With ωB97M-V/C-PCM//B3LYP-D4, we obtain for the reaction of Ti(OH)3-NHTi(OH)3 (a model cluster for the oxidized titanium nitride surface) with H2O2 in water that breaks the Ti–N bond without O–O cleavage (with 3 extra explicit water molecules and 1 M etchant, route where the new group first attaches to the metal) (remark: this method missed its lab check; includes the metal's uptake of water; the metal may hold too few waters; forms with a further bridge, which can be much lower, were left out) a free-energy change at 25 °C on going from the separated reactants to the fourth transition state (in which Ti–N breaks and H is transferred) of -50.1 kJ/mol and a ΔG of the product complex vs. separated reactants (25 °C) of -133.6 kJ/mol. Calculations on a C atom (bonded to 2 F and C, and to O of the surface) of intact adsorbed hexafluorobutadiene on pristine MgO (100) facet (adsorbate coverage of 0.71 per nm²) with PBEsol ΔSCF on r²SCAN+rVV10 geometries (remark: its lab check passed, but had no case like this; at best metastable, as a reacted form is lower; less sure, as electrons probably drifted into a level that the hole pulls down) yield a C 1s core ionization energy (relative to the vacuum level of the surface with no adsorbate, calibrated using one experimental peak) of 295.06 eV. Calculations on the recoil ejection of H from the surface of initially bare Cu(111), then modified (added H: 9.1 per nm²) (kick along the outward normal to the H atom, which has 3 H-Cu bonds to the surface and is outermost, 0.66 nm² cell at 0 K) with r2SCAN (remark: this method missed its lab check on differences between elements' cohesive energies) yield a single-point removal energy of neutral H with no geometry optimization of 2.64 eV. With r2SCAN, we obtain for an O atom (neighbours Zn at 1.90 Å (which has 4 O), Zn at 1.92 Å (3 O), In at 2.22 Å (5 O), Zn at 2.27 Å (5 O); 3.02 Å from the defect) at interstitial H (charge -1; as H on metal; nearest metals Zn at 1.6 Å, Zn at 1.6 Å, In at 2.9 Å, In at 2.9 Å and In at 3.2 Å) in amorphous In-Zn oxide (In:Zn = 1:1) (remark: such values missed their lab check; a learned potential made the glass; usually not the lowest form at this charge; includes a lasting rearrangement of the glass) a C_Q (e²qQ/h) of ¹⁷O of 2.31 MHz and an asymmetry parameter η of the electric field gradient tensor of 0.59. With rev-vdW-DF2, we obtain for the band of the antisymmetric C-H stretch of CH2 bonded to C and Ir (one mode per cell) at the reacting site after the step Pt(MeCp)Me3 → C9H15Pt* + H* (Pt(MeCp)Me3 dissociates at a C-H bond of the ring's methyl) on Ir(111)-(2×2)-O (fcc hollow, 1/4 ML) (in-plane cell area of 1.0 nm²) (remark: not checked against measurements; the product may have lower forms) an IR band intensity per simulation cell (electric field along the surface normal) of 1.7 km/mol. Calculations on the gas-phase insertion TaH3Cp2 + SiHCl → TaH2(SiH2Cl)Cp2 with PBE0-D3(BJ)//ωB97X-D3(BJ) (remark: the same calculation in ωB97M-V missed its lab check on transition metals' reaction enthalpies) yield a ΔrH(298 K) of -277.7 kJ/mol. With LAK on r²SCAN geometries, we obtain for an O atom (bonded to 2 Ga and 1 Zn; 3.27 Å from the defect) at interstitial H (charge +1; as a hydroxyl; nearest metals In at 2.6 Å, Zn at 2.7 Å, In at 2.7 Å, Ga at 2.7 Å and In at 3.0 Å) in amorphous In-Ga-Zn oxide (In:Ga:Zn = 2:1:2) (remark: such values missed their lab check; a learned potential made the glass) a C_Q (e²qQ/h) of ¹⁷O of 5.12 MHz. Calculations on an N atom (in C3HCoNO4; bonded to H, O and Co, and to Si of the surface) of reacted Co(CO)3(NO) (turned into C3HCoNO4 (with H from the slab, on Si)) on Si(100)-(2×1):H,OH with one of each on every dimer and all OH along the same edge of the row (adsorbate coverage of 0.85 per nm²) with PBEsol ΔSCF on r²SCAN+rVV10 geometries (remark: its lab check passed, but had no case like this; the surface is metastable, as it has a lower form; other products may be lower; less sure, as electrons probably drifted into a level that the hole pulls down) yield a N 1s core ionization energy (relative to the vacuum level of the surface with no adsorbate, calibrated using one experimental peak) of 404.63 eV. Calculations on a Ga atom (neighbours O at 1.84, 1.90 and 1.96 Å; nearest metal Zn at 3.18 Å; 1.79 Å from the defect) with the most spin in its sphere at an O vacancy holding one H (charge 0; as H on metal; the missing O was bonded to 1 In, 1 Ga and 1 Zn; nearest metals Ga at 1.8 Å, Zn at 2.2 Å, In at 2.5 Å, Zn at 3.2 Å and Ga at 3.2 Å) in amorphous In-Ga-Zn-O (In:Ga:Zn = 1:2:1) with HSE06 on r²SCAN geometries (remark: not checked against measurements; a learned potential made the glass; this method's Ga and In couplings were 30 to 70% too small in two measured radicals; the isotropic part lacks core polarization; this form is never the stable one in HSE06) yield a ⁶⁹Ga isotropic hyperfine coupling constant of 2943 MHz, a gallium-69 principal hyperfine value of least magnitude of 2879 MHz, an intermediate-magnitude principal component of the gallium-69 hyperfine interaction of 2880 MHz and a principal ⁶⁹Ga HFCC (largest in magnitude) of 3069 MHz. With PBE0-D3(BJ)/SMD//B3LYP-D4 with 12 explicit outer waters, we obtain for H⁺ release from aqueous [Co(C4H4O6)(H2O)4]⁺ with elimination of H2O to form dissolved [Co(C4H3O6)(H2O)3] (ligand, in any protonation state: L-tartrate) (remark: the same calculation in ωB97M-V/SMD missed its lab check; the method's mean absolute error on like measurements is 2.2 log units) a pKa value at 25 °C of 0.3. With harmonic transition-state theory on r²SCAN+rVV10//rev-vdW-DF2, we obtain for Rh(CO)2* → Rh(CO)* + CO* on the Al/Rh-terminated RhAl(110) surface with 11.9 preadsorbed Al atoms/nm² (in-plane cell area 1.01 nm²) (remark: the same calculation in rev-vdW-DF2 missed its lab check on clean surfaces' barriers; the barrier may be too high, as the path starts above the reactants' lowest state) a log10 kf(200 °C) in s⁻¹ of 7.3, a log10 kf(300 °C) in s⁻¹ of 8.2 and a log10 kf(400 °C) in s⁻¹ of 8.8. Calculations on Mg/Hf co-doped rocksalt AlN with 12.5% Mg and 12.5% Hf on the cation sites (stress-free, Al36Mg6Hf6N48 SQS supercell, one configuration) with r2SCAN (remark: the same calculation in r2SCAN+rVV10 missed its lab check) yield an energy above the wurtzite phase of 259.4 meV per formula unit. Calculations on the band of the Si-O stretch of OH bonded to Si (mixed with the motion of the slab's own bonds; the lower in wavenumber of 2 such; one mode per cell) at the reacting site before the step O-H* + (O)2Hf(C5H5)(NMe2)* → (O)3Hf(C5H5)* + HNMe2 (earlier: HfCp(NMe2)3 binds at O-H and loses NMe2 as HNMe2, then the grafted group loses NMe2 as HNMe2 to another O-H) on amorphous SiO2 slab bearing 4.1 OH per square nanometer of surface (in-plane cell area of 1.5 nm²) with PBEsol (remark: not checked against measurements; one small patch, and a learned potential made the glass) yield an IR band intensity per simulation cell (electric field along the surface normal) of 0.6 km/mol. Calculations on interstitial Au (Au_i) diffusion in hexagonal La2O3 (P-3m1, trigonal) (path: the lowest for long-range travel within one plane, charge +1) with r2SCAN (remark: a rival form or path lies close; not checked against measurements) yield a ΔP_min, lowest principal value of the transition-state elastic dipole tensor less the orientational average of the ground-state one (P > 0 for expansion) of -5.7 eV, a middle principal value of the elastic dipole difference between the transition state and the orientational average of the ground state, positive for expansion of -4.5 eV and a largest principal value of the saddle-point elastic dipole tensor relative to the orientationally averaged ground-state dipole tensor (positive for lattice expansion) of -1.7 eV. With r²SCAN-D4/SMD//B3LYP-D4, we obtain for the Si–O bond-breaking reaction of the SiO2 model cluster Si(OH)F2-OSi(OH)3 with HF and HCl in water (associative reaction path, 1 M etchant as a preformed complex, 3 added explicit waters) (remark: this method missed its lab check) a ΔG of the product complex vs. separated reactants (25 °C) of 12.4 kJ/mol. With HSE06, we obtain for Lu on Hf's site in HfO2 (Pca21) (charge 0, spin 1/2, about C1 symmetry, nucleus: O with 2 Hf at 2.03 to 2.14 Å and 1 Lu at 2.43 Å, 2.34 Å from the atom with the most spin) (remark: a lower, rearranged state exists; the defect's images may have set the spin's place; the electron may be partly the host's own) a ¹⁷O A-tensor eigenvalue of smallest magnitude of 23.4 MHz, a ¹⁷O principal hyperfine coupling constant (middle by magnitude) of 24.6 MHz, an oxygen-17 hyperfine interaction tensor eigenvalue farthest from zero of -179 MHz and a core-polarization contribution to the ¹⁷O isotropic hyperfine coupling constant of 58.1 MHz. With r²SCAN molecular dynamics, we obtain for one impact of a neutral 25 eV H atom on bare W(110) (incident along the normal, on a line that passes 0.87 Å from W at the top and 0.84 Å from W 2.1 Å below the top, slab at 0 K, depths below the host's highest atom, negative above it) (remark: one trajectory, not a mean; leaves out the loss to the electrons, which may be larger) an instantaneous depth of the bombarding particle 5.6 fs into the trajectory of 0.66 angstrom, an instantaneous depth of the bombarding particle 6.5 fs into the trajectory of 1.09 angstrom, an instantaneous depth of the bombarding particle 18.3 fs into the trajectory of 6.03 angstrom, an instantaneous depth of the bombarding particle 31.6 fs into the trajectory of 0.91 angstrom, an instantaneous depth of the bombarding particle 37.7 fs into the trajectory of 1.94 angstrom and an instantaneous depth of the bombarding particle 43.8 fs into the trajectory of 1.07 angstrom. With HSE06 ΔSCF on r²SCAN+rVV10 geometries, we obtain for a C atom (in C2H6Ga; bonded to 3 H and Ga; one of 2 alike) of the adsorbed product of the step O-H* + GaMe3 → O-GaMe2* + CH4 on hydroxylated anatase TiO2(001), with 4.7 terminal OH per nm² (coverage 0.78 per nm²) (remark: not checked against measurements; the real surface's full reconstruction is left out; the product may have lower forms) a C 1s binding energy shift with respect to C bound to 3 H and one Ga in gaseous trimethylgallium of -0.93 eV. Calculations on B on Ga's site next to Li on Ga's site in wurtzite GaN (P63mc) (charge -2) with r2SCAN (remark: such values missed their lab check) yield an initial-state ΔBE(N 1s) vs. defect-free crystal (single atom at r = 1.0 Å from defect center) of -1.65 eV, a N 1s binding-energy shift from the defect-free crystal in the initial-state approximation (average of 2 atoms 2.3 Å from the defect center) of -0.56 eV, an initial-state N 1s core-level binding-energy shift relative to the perfect crystal (single atom 2.6 Å from the defect center, lower value of the 2 inequivalent sites at that distance) of -1.89 eV, an initial-state N 1s core-level shift (CLS, binding-energy scale) from pristine bulk for one atom in the shell 2.6 Å from the defect center, higher in value of the shell's 2 site classes of -1.83 eV, an initial-state ΔBE(N 1s) vs. defect-free crystal (single atom at r = 3.1 Å from defect center) of -0.52 eV and an initial-state ΔBE(N 1s) vs. defect-free crystal (single atom at r = 3.4 Å from defect center) of -1.76 eV. Calculations on a Ga dangling bond with N_3 back-bonding and an added S, near the SiO2/GaN interface on the polar faces (0.7 Å from the SiO2/Ga-face GaN(0001) interface (interface 1), on the GaN side) with HSE06 (remark: one site in one model; the passivant also bonds to other atoms; this method missed its lab check) yield an isotropic 33S hyperfine splitting constant of the atom bearing the most spin density, in the 0 charge state of 26.9 MHz. Calculations on the transition state for conversion of SiHI2OCH3 and CH3OH into SiI2(OCH3)2 and H2 by homogeneous vapor-phase protonolysis (singlet PES) with ωB97X-D3(BJ) yield an imaginary-mode wavenumber (magnitude) of 1414 cm^-1, a length of the additional Si-H bond between the two reactants of 1.87 angstrom, a Si–H Mayer BO (additional inter-reactant bond) of 0.19 and a Hirshfeld fragment charge (first reactant) of -0.16 e. With harmonic transition-state theory on rev-vdW-DF2, we obtain for the reaction O3* → O2* + O* on Rh(211) precovered with 1.7 (MeCp) per nm² (1.78 nm² cell) (remark: this method missed its lab check on clean surfaces' barriers; an adsorbed state may be short-lived; it may split as it lands; the layer has a lower arrangement that the search missed; no saddle was found on the path) a log10 kf(200 °C) in s⁻¹ of 12.0, a log10 kf(300 °C) in s⁻¹ of 12.3 and a log10 kf(400 °C) in s⁻¹ of 12.5. Calculations on SiCl4 adsorbed on Ni-terminated δ-Ni2Si(100) (axes b < a < c) precovered with 7.6 O per nm² (1.05 nm² cell) with RPBE//rev-vdW-DF2 (remark: the same calculation in rev-vdW-DF2 missed its lab check on clean surfaces; the surface itself rearranges; the layer rearranges into a lower form than its reference; may include a further rebuilding of the surface) yield an adsorbate binding energy (negative = attractive) of 0.61 eV and a change in adsorbate binding energy from the clean surface (positive = weakened, negative = strengthened) of 0.53 eV. Calculations on an interstitial O2 molecule in a-GaZnO with Ga:Zn = 5:1 with DD-PBE0 (remark: a learned potential made the glass; not checked against measurements, and a related check on crystals missed) yield a standard deviation across sites adjacent to voids of the effective correlation energy U of 0.28 eV.